Computed values

At the r2SCAN+rVV10 level, Sn-substituted HfO2 (monoclinic, P21/c) with a Sn cation fraction of 18.8% (zero stress, one Hf26Sn6O64 special quasirandom structure (SQS)) (remark: not checked against measurements) shows an average ion-clamped dielectric constant ε∞ of 4.54.
According to ωB97M-V with measured sublimation enthalpies, the reaction Mo((CH3)3CN)2(N(CH3)2)2(g) + 9 CH3CH2OH(g) → Mo(s) + 9 CH3CHO(g) + 2 N2(g) + 12 CH4(g) (remark: this method missed its lab check) has a ΔH_rxn(298 K) of -2.34 eV.
At the PBEsol on HSE06 geometries level, the vacancy-W pair (V_In–W_In) in InGaZnO4 (P2/m, #10) (Ga and Zn ordered in rows, charge +2, spin 1, on the In site with 6 O at a mean 2.19 Å and the In site with 6 O at a mean 2.19 Å, about C2 symmetry, nucleus: In with 6 O at 2.11 to 2.22 Å, 2.22 Å from the atom with the most spin, mean of 2 alike) (remark: the isotropic part lacks core polarization) shows an A_iso(¹¹⁵In) of -53.7 MHz and a ¹¹⁵In anisotropic HF coupling A_aniso (A∥ = A_iso + 2A_aniso) of -0.54 MHz.
According to transition-state theory on RPBE//r2SCAN+rVV10, the etch step (*O)2Si(OH)2 + H2O(g) + H2O(g) → (*O)Si(OH)3 + *OH + H2O(g) (H2O breaking the Si-O back bond, with a second H2O as the proton's relay; once the site has reacted with 1 H2O) on OH-terminated amorphous SiO2 (4.1 OH nm⁻²) (reacting Si initially has O nearest neighbors at 1.62, 1.63, 1.63 and 1.64 Å and loses its bond to the one at 1.63 Å, 1.45 nm² cell) (remark: r2SCAN+rVV10 missed its lab check on barriers; a higher saddle may lie on the way; one patch of a glass that a learned potential made; one site of one small amorphous model; the surface is metastable, as it has a lower form) has a log base 10 of the per-second reaction rate constant of the adsorbed species at 25 °C of -16.8, a log base 10 of the per-second reaction rate constant of the adsorbed species at 250 °C of -5.0 and a log base 10 of the per-second reaction rate constant of the adsorbed species at 600 °C of 1.1.
At the r2SCAN+rVV10//rev-vdW-DF2 level, the reaction Al(N(CH3)2)* + H* → Al* + HN(CH3)2* on Al-terminated Al3Ta(110) (remark: this method puts whole depositions too far uphill) shows a reaction energy for separately adsorbed reactants and products of -0.38 eV.
According to r2SCAN + T-matrix and Boltzmann transport, O at the C position (O_C) in 4H-SiC (P63mc, #186) (4H polytype, C(h) site, q = +1, 1 unpaired electron, no phonon-carrier scattering, defect concentration 1×10²⁰ cm⁻³, directionally averaged) (remark: this method missed its lab check on dopants that give free carriers; the defect's scattering is probably a little low; leaves out scattering by the defect's spin or reorientation) has a phonon thermal conductivity at 300 K with defect-induced force-constant changes but no mass difference of 216 W/mK.
According to optB88-vdW//rev-vdW-DF2, the elementary step C2H5* → CH3CH* + H* on the Al-terminated (110) surface of γ-TiAl (remark: not checked against measurements) has a reaction energy for separately adsorbed reactants and products of -0.44 eV.
According to r2SCAN meta-GGA, an O atom (bonded to 3 In; 2.83 Å from the defect) at interstitial H (charge -1; as H on metal; nearest metals In at 1.9 Å, In at 2.0 Å, Ga at 2.8 Å, Ga at 3.2 Å and In at 3.4 Å) in amorphous In-Ga oxide (In:Ga = 3:1) (remark: not checked against measurements; a learned potential made the glass; usually not the lowest form at this charge; without the cell's charged background, about 0.2 eV higher per unit of positive charge; with the core hole its sign may differ) has an initial-state ΔBE(O 1s) vs. the O mean in the defect-free film of -0.54 eV and a ΔEB(O 1s, initial state) with respect to the same site in the defect-free cell of -0.15 eV.
At the HSE06 on r2SCAN+rVV10 geometries level, 2H-phase MoS2 (P63/mmc) with 4.17% Ta-for-Mo substitution (dopant concentration 7.7×10²⁰ cm⁻³) (neutral dopants periodically arranged in the layered bulk, cell fixed to the undoped r2SCAN+rVV10 one, spin-orbit interaction omitted) (remark: this method missed its lab check) shows a computed change in Eg with doping (host-like valence edge to host-like conduction edge) of -0.102 eV.
According to rev-vdW-DF2, EtCp* → cyclo[C(CHCH3)CHCHCHCH]* + H* on Ni(111) has a stretched C-H bond length in the TS geometry (bond breaking) of 1.45 angstrom, a transition-state imaginary-mode wavenumber with immobile slab atoms, sign dropped of 774 cm⁻¹, a q_Bader(ads) at the TS of -0.37 e and a ΔZPE‡ (forward) of -0.17 eV.
According to optB88-vdW//r2SCAN+rVV10, (1-ethyl-1,4-cyclohexadiene)(ethylbenzene)ruthenium adsorbed on a full inhibitor layer of acetylacetone (enol) (bound by Hacac → C5H7O2* + ½ H2; 3.4 per nm²) on bare TiN(100) (1.78 nm² cell) (remark: not checked against measurements) has a molecular adsorption energy (negative if bound) of -0.89 eV.
According to DFT-LDA, SrZrO3 in its perovskite form ((110) thin film, 0% in-plane biaxial strain, P-1, pseudocubic setting with a ≤ b, single domain, clamped cell, 0 K) (remark: not checked against measurements) has an out-of-plane differential permittivity averaged over fields from −1 to +1 MV/cm of 33.8, an induced polarization along the film normal at E = 1 MV/cm of 2.91 μC/cm2 and a stored energy density at an out-of-plane field of 1 MV/cm of 1.46 J/cm³.
At the HSE06 on r2SCAN geometries level, an In atom (neighbours O at 2.10, 2.12, 2.23, 2.24 and 2.26 Å; nearest metal Ga at 3.11 Å; 1.98 Å from the defect) at an O vacancy holding one H (charge 0; as H on metal; the missing O was bonded to 1 In, 1 Ga and 2 Zn; nearest metals In at 2.0 Å, In at 2.0 Å, Zn at 2.1 Å, Ga at 2.6 Å and Zn at 3.3 Å) in amorphous phase of In-Ga-Zn-O with 1:1:2 cation stoichiometry (remark: a learned potential made the glass; it may ionize in a larger cell; this form is never the stable one in HSE06) shows a Ns↑ − Ns↓ in the atom's PAW sphere of 0.053 electrons, a p-projected spin density integrated over the atomic PAW sphere of 0.031 electrons and an atomic d spin population ρd within the PAW radius of 0.010 electrons.
At the PBEsol on r2SCAN+rVV10 geometries level, a (001)-oriented SrTiO3/BaTiO3 perovskite superlattice (1 and 3 cation planes in turn, stress-free, space group Cm, pseudocubic axes a ≤ b) (remark: not checked against measurements) shows an average Born effective charge of Ti along the a axis of 6.45 e, a mean Born effective charge Z*bb of Ti of 6.45 e, a mean Born effective charge Z*cc of Ti of 6.37 e, an average Born effective charge of O along the a axis of -3.06 e, a mean Born effective charge Z*bb of O of -3.06 e and a mean Born effective charge Z*cc of O of -3.04 e.
At the LAK on r2SCAN geometries level, an O atom (bonded to 2 In and 1 Ga at 1.90 to 2.17 Å) in amorphous phase of In-Ga-Zn-O with 10:1:1 cation stoichiometry (defect-free, melt-quenched sample 2) (remark: such values missed their lab check; a learned potential made the glass) shows a ¹⁷O NMR quadrupolar coupling parameter C_Q of 4.16 MHz.
According to scalar-relativistic PBE0, the Rh + Te system (two neutral atoms in free space) (collision: head-on, energy: CM frame, electronic state: lowest found) (remark: not checked against measurements) has a r_min at 1 eV of 1.908 angstrom, a r_min at 3 eV of 1.835 angstrom, a r_min at 10 eV of 1.679 angstrom, a r_min at 30 eV of 1.478 angstrom, a r_min at 100 eV of 1.220 angstrom and a r_min at 300 eV of 0.969 angstrom.
According to DLPNO-CCSD(T)/CBS//B3LYP-D4 plus ωB97M-V/SMD solvation, Si-O bond breaking by F⁻(aq) in SiO2 modeled as a Si(OH)3-OSiH3 cluster (2 extra explicit H2O, [etchant] = 1 M, associative pathway) (remark: this method missed its lab check) has a Gibbs free energy of association of the separated reactants into the reactant complex at 25 °C of -1.4 kJ mol⁻¹, a G(TS1) − G(separated reactants) for Si–F formation at 25 °C of 23.5 kJ mol⁻¹, a Gibbs energy of the addition intermediate at 25 °C measured from the isolated reactants of 7.1 kJ mol⁻¹, a Gibbs free energy change ΔG on going from the separated reactants to the second TS (Si–O scission) at 25 °C of 41.6 kJ mol⁻¹ and a relative free energy of the product complex (PC) at 25 °C, with the sum of the isolated reactants set to zero of 13.5 kJ mol⁻¹.
At the HSE06 hybrid DFT level, m-ZrO2 (space group P21/c) with substitutional La at 3.12% and Al at 3.12% of cation sites plus charge-compensating vacancies at 1.56% of O sites (zero stress, one Zr30LaAlO63 special quasirandom structure (SQS)) (remark: not checked against measurements) shows an average ion-clamped dielectric constant ε∞ of 4.46.
According to ωB97M-V//ωB97X-D3(BJ), the gas-phase dissociation BCl2(StBu)⁻ → BCl(StBu) + Cl⁻ (remark: not checked against measurements) has a ΔE of dissociation at 0 K of 1.65 eV.
At the r2SCAN+rVV10//rev-vdW-DF2 level, the surface reaction Rh(CH2CHCH2)(CO)_ads → Rh(CH2CHCH2)_ads + CO_ads over Rh(111) (remark: this method puts whole depositions too far uphill; the slab's lower magnetic state isn't used) shows a reaction energy for separately adsorbed reactants and products of 0.12 eV.
According to PBE0-D3(BJ), gaseous TaCl4Br has an electric dipole moment of 0.24 D, an E_HOMO of -8.76 eV, a computed ΔE_HOMO-LUMO of 5.08 eV, a zero-point vibrational energy of 16.0 kJ mol⁻¹, a S°(298 K) of 418 J/(mol K) and a harmonic vibrational frequency of the most intense IR band of 370 cm⁻¹.
At the B2GP-PLYP-D3(BJ)//ωB97X-D3(BJ) level, the gas-phase dissociative electron attachment e⁻ + BH2(OiPr) → BH(OiPr)⁻ + H (remark: not checked against measurements) shows a thermochemical reaction threshold ΔE(0 K) of 4.37 eV.
At the PBEsol ΔSCF on r2SCAN+rVV10 geometries level, a C atom (in C3H9Si; bonded to 3 H and Si; C-Si 1.91 Å) of the adsorbed product of the step SiMe3(NMe2) → SiMe3* + NMe2* on clean (10-10)-oriented GaN surface (adsorption density 1.01 nm⁻²) (remark: its lab check passed, but had no case like this; the product may have lower forms) shows a C 1s core ionization energy (relative to the vacuum level of the surface with no adsorbate, calibrated using one experimental peak) of 289.36 eV.
At the r2SCAN+rVV10 level, Ge-substituted Hf0.5Zr0.5O2 (monoclinic, P21/c) with a Ge cation fraction of 6.25% (polar-phase (001) in-plane lattice, ε∥ = -2%, this phase in its lowest-energy epitaxial orientation, single quasirandom Hf15Zr15Ge2O64 supercell) shows a monoclinic angle β of 97.5 degrees, a volume per cation site of 33.67 Å3 and a σ∥ (mean in-plane stress, tensile positive) of -6.5 GPa.
According to transition-state theory on HSE06-D3(BJ)//r2SCAN+rVV10, butanethiol adsorbed on Co native oxide surface model: wurtzite CoO(0001), 5.7 OH/nm², all bridging (surface cell area 1.40 nm², p = 10 Pa) (remark: not checked against measurements; includes a rearrangement of the surface) has a log10 of the equilibrium fractional coverage of the molecular (non-dissociated) precursor state at 250 °C, ignoring its reactions of -4.0.
According to r2SCAN+rVV10, a free-standing (-111) film of 5 cation layers cut from monoclinic (P21/c) HfO2 (with 4 × (O replaced by 2 F) on each face per 44 Å² cell) (remark: not checked against measurements) has a ⟨M–O⟩ bond length of 3-coordinated surface O atoms of 2.06 angstrom, a mean Bader charge qB of μ_3-O at the surface of -1.25 e, a ⟨M–O⟩ bond length of 4-coordinated surface O atoms of 2.19 angstrom and a mean Bader charge qB of μ_4-O at the surface of -1.32 e.
At the rev-vdW-DF2 level, an adlayer of acac on Si-terminated NiSi2(111) (1.15 nm² cell, acac: acetylacetonate) shows a work function Φ at 0.9 nm⁻² of 3.65 eV, an adsorbate Bader charge, averaged over the adlayer, at 0.9 adsorbates/nm² of -1.06 e, a work function Φ at 1.7 nm⁻² of 3.21 eV, an adsorbate Bader charge, averaged over the adlayer, at 1.7 adsorbates/nm² of -1.16 e, a work function Φ at 2.6 nm⁻² of 2.93 eV and an adsorbate Bader charge, averaged over the adlayer, at 2.6 adsorbates/nm² of -1.19 e.
At the ωB97M-V//PBE0-D3(BJ) level, the gas-phase reaction Zn(NEtMe)2 + H2S → Zn(NEtMe)(SH) + HNEtMe (remark: not checked against measurements) shows a reaction enthalpy change, ΔH_rxn (298 K) of -77.9 kJ mol⁻¹, a reaction Gibbs energy, ΔrG, at T = 298 K and p = 1 bar of -87 kJ mol⁻¹, a reaction Gibbs energy, ΔrG, at T = 500 K and p = 1 bar of -96 kJ mol⁻¹ and a reaction Gibbs energy, ΔrG, at T = 700 K and p = 1 bar of -104 kJ mol⁻¹.
According to HSE06 hybrid DFT, Bi on Sn's site in free-standing monolayer 1T-SnS2 (remark: the defect holds the carrier little better than the perfect sheet does; such values missed their lab check) has a (2+/+) double donor level above the valence band of -0.29 eV, a (2+/+) double donor level below the conduction band of 2.82 eV and a (+2/+1) charge transition level relative to the vacuum level of -7.74 eV.
At the r2SCAN + T-matrix and Boltzmann transport level, O at the N position (O_N) in InN (1E20 defects/cc, defect charge +1, free-carrier scattering off) (remark: this method missed its lab check on dopants that give free carriers; the defect's scattering is probably a little low) shows an average rate of phonon scattering by defects at 0.5 THz of 0.0013 ns⁻¹, an average rate of phonon scattering by defects at 1 THz of 0.030 ns⁻¹, an average rate of phonon scattering by defects at 1.5 THz of 0.20 ns⁻¹, an average rate of phonon scattering by defects at 2 THz of 0.91 ns⁻¹, an average rate of phonon scattering by defects at 3 THz of 8.8 ns⁻¹ and an average rate of phonon scattering by defects at 4 THz of 6.7 ns⁻¹.
According to DFT-LDA, (Al, Ta) co-doped rutile TiO2 with 1 Al and 1 Ta on Ti sites in 8 formula units (lowest-energy configuration found, (110) film coherently strained to RuO2, space group Cm, ideal rutile axes with a ≤ b, single domain at 0 K and constant strain) (remark: the same calculation in r2SCAN+rVV10 missed its lab check; for one orientation of the dopants; the cell is polar, so this may be a frozen ferroelectric's response; undoped rutile TiO2 comes out much too soft) has an orientationally averaged static dielectric constant of 119, an out-of-plane static dielectric constant of 112, a static dielectric constant ε0 in the a direction of 102, a static κ along the b axis of 102 and an εc(0) of 153.
According to TASK, V_N near the Si3N4/Si(001) interface (d = 4.3 Å from interface 2 into a-Si3N4, local coordination 3 × Si) (remark: one site in one model; one charge is only metastable; the same calculation in HSE06 missed its lab check) has a 0/-1 CTL with respect to the VBM of Si of 1.32 eV.